Sb$_3$GaSe$_2$S$_2$Te$_2$ (Cm, monoclinic) by rev-vdW-DF2 -> atomic volume 27.1 Å³ per atom